## amorphous In-Zn-O with In:Zn = 1:5, O atom (bonded to 2 In and 2 Zn at 1.95 to 2.30 Å), quenched, defect-free, sample ID 1
LAK on r2SCAN geometries results
remark: such values missed their lab check; a learned potential made the glass
¹⁷O quadrupolar coupling constant C_Q: 2.46 MHz